amorphous In-Zn-O with In:Zn = 1:5, Zn atom (bonded to 3 O; to 4 O without the defect; 1.95 Å from the defect) at an O vacancy (charge 0; the missing O was bonded to 4 Zn; nearest metals Zn at 1.5 Å, Zn at 1.8 Å, Zn at 2.0 Å, Zn at 2.4 Å and Zn at 3.2 Å) by DFT (r2SCAN) (remark: such values missed their lab check; a learned potential made the glass; the sign means little, as η is near 1) → quadrupole coupling C_Q of ⁶⁷Zn -17.2 MHz, field-gradient asymmetry η 0.94
an adlayer of atomic Pt on Si-terminated PtSi(011) (axes b < a < c), 1.58 nm² cell by optB88-vdW//rev-vdW-DF2 (remark: not checked against measurements; the surface itself rearranges; at best metastable in rev-vdW-DF2; lies above a mixture of thinner and denser layers in rev-vdW-DF2; may be far too high, as forms that rebuild the surface were set aside) → mean formation energy per adsorbate (13.3 per nm², against Pt(s)) 0.02 eV, mean formation energy per adsorbate (15.2 per nm², against Pt(s)) 0.00 eV, mean formation energy per adsorbate (15.8 per nm², against Pt(s)) 0.01 eV
the gas-phase ion-pair formation e⁻ + SeMe(SiH3) → Se(SiH3)⁻ + CH3⁺ + e⁻ by CCSD(T)//ωB97X-D3(BJ) (remark: not checked against measurements) → thermochemical threshold energy at 0 K 9.77 eV
Mo (110), bare, MoOCl4 adsorbed on a full inhibitor layer of (dimethylamino)trimethylsilane (bound by SiMe3(NMe2) → SiC5H14N* + ½ H2; 2.0 per nm²), 1.54 nm² periodic slab, gas held at 10 Pa by transition-state theory on rev-vdW-DF2//r2SCAN+rVV10 (remark: not checked against measurements; the inhibitors move aside, over an unknown barrier; with estimated vibrations) → log10 of the equilibrium fractional coverage by the intact molecule, ignoring reactions (400 °C) 0.0
(101)-oriented alpha-cristobalite SiO2 with 4.9 Q3 Si-OH surface sites per nm², band of the symmetric N-C stretch of CH3 bonded to N (mixed with the rock of CH3 bonded to N; one mode per cell) at the reacting site after the step O-H* + Mo(NtBu)2(NMe2)2 → O-Mo(NtBu)2(NMe2)* + HNMe2, cell area 1.6 nm² by rev-vdW-DF2 (remark: such values missed their lab check in r2SCAN+rVV10; the product may have lower forms) → harmonic wavenumber 954 cm-1
AlN(0001), with NH2 on three in four of the top Al atoms and NH3 on the rest, band of the Al-N stretch of NH2 bonded to Al (mixed with the motion of the slab's own bonds; wag of NH2 bonded to Al; the lower in wavenumber of 2 such; 11 modes per cell), 1.0 nm² cell by DFT (PBEsol) (remark: not checked against measurements; the slab has an unscreened polarization field; rough, from few k-points) → infrared intensity (per cell, summed over both in-plane directions) 350 km/mol
one Ta atom on free-standing monolayer 1H-MoS2 with O substituting both S atoms of one column by rev-vdW-DF2 on r2SCAN+rVV10 geometries (remark: the same calculation in r2SCAN+rVV10 missed its lab check) → energy relative to the free atom (at the transition state for passing through) -2.50 eV, energy relative to an adatom on the pristine sheet (at the transition state for passing through) 0.67 eV
SiO2-covered Si(110), O vacancy (charge 0; 4.7 Å into the amorphous SiO2 from the interface; nearest its centre are Si at 1.1 Å, Si at 1.4 Å and O at 2.1 Å) in a stack by PBEsol on HSE06 geometries (remark: atoms' shifts narrowly missed their lab check; one small model of the interface) → initial-state Si 2p binding-energy shift caused by the defect (one atom 1.1 Å from the defect's centre) -0.22 eV, initial-state Si 2p binding-energy shift caused by the defect (one atom 1.4 Å from the defect's centre) -0.24 eV, initial-state O 1s binding-energy shift caused by the defect (one atom 2.1 Å from the defect's centre) 0.02 eV, initial-state O 1s binding-energy shift caused by the defect (one atom 2.3 Å from the defect's centre) 0.00 eV, initial-state O 1s binding-energy shift caused by the defect (one atom 2.4 Å from the defect's centre, the lower in value of 2 sorts there) 0.05 eV, initial-state O 1s binding-energy shift caused by the defect (one atom 2.4 Å from the defect's centre, the higher in value of 2 sorts there) 0.13 eV
cleavage of the Y–O bond by HCl in water for the Y(OH)2(H2O)-OY(OH)2(H2O) cluster model of Y2O3, extra explicit H2O: 3, etchant: 1 mol/L, preassociated, pathway: metal binds incoming ligand first by r2SCAN-D4/SMD//B3LYP-D4 (remark: this method missed its lab check; the metal has fewer neighbors than in many solids, so may react far more easily than its film; the metal may hold too few waters; ωB97M-V's barriers on metals are below measured ones; forms with a further bridge, which can be much lower, were left out) → Gibbs energy barrier at 25 °C (largest rise from the reactants or any minimum reached first) 48.2 kJ/mol, log10 of the Eyring rate per bond in s⁻¹ (25 °C, 1 mol/L of preassociated etchant) 4.3
gas-phase reaction ZrCpMe3 → ZrCpMe2 + Me by PBE0-D3(BJ) (remark: not checked against measurements) → bond dissociation enthalpy at 298 K 293.3 kJ/mol, reaction entropy at 298 K and 1 bar 155 J/(mol K)
bare Rh(111), C atom (bonded to H, O and 2 C) of intact adsorbed iPrOH, coverage 1.01 per nm² by r2SCAN ΔSCF on r2SCAN+rVV10 geometries → core-level C 1s binding energy (from the Fermi level, calibrated to one measured line) 286.18 eV
Y-doped 180° (010) domain wall (Y on the Hf site) in the polar orthorhombic Pca2_1 phase of Hf0.5Zr0.5O2, with the tetragonal pattern kept and the polar layers in register, cations ordered in planes that alternate along c, at -2% biaxial strain across the polar axis, charge -1, defect at (0, 0, 0) of the non-polar parent's cell, one defect per 53 Å² of wall by r2SCAN+rVV10 (remark: not checked against measurements; the periodic cell distorts the wall's potential step; uncorrected for its images' field, which can attract the wall) → size of its energy difference between the two domains 0.019 eV
InP, F_P by DD-RSH-CAM (remark: a lower state may be missing) → highest stable charge 2 e
Al-for-N substitution in the TiN(001)/a-HfO2/TiN(001) stack, interface 1, 2.6 Å from the electrode's outer plane, site bound to 5 Ti, 8.6×10¹³ /cm² by hybrid DFT (HSE06) (remark: one site in one model; the defect moves or rebonds away from this site; includes a wider rearrangement of the stack; only its sign was checked against measurements) → shift of the electron barrier (positive if the effective work function rises) -0.08 eV
gas-phase reaction SnH3(NHMe) → SnH3 + NHMe by a collision-limit estimate on r2SCAN-D4//PBE0-D3(BJ) (remark: not checked against measurements) → log10 of an upper bound on the high-pressure rate constant in s⁻¹ (200 °C) -9.5, log10 of an upper bound on the high-pressure rate constant in s⁻¹ (300 °C) -4.7, log10 of an upper bound on the high-pressure rate constant in s⁻¹ (400 °C) -1.4
a free-standing (11-20) film of 6 cation layers cut from α (corundum, R-3c) Al2O3, indexed on a 4.8 × 4.8 × 13.0 Å cell, with 2 HF taken up on each face per 36 Å² cell by r2SCAN+rVV10 (remark: the same calculation in HSE06 missed its lab check; sensitive to the arrangement of H; the k-mesh can miss a band edge) → ionisation energy (from the bulk band edge, mean of both faces) 8.07 eV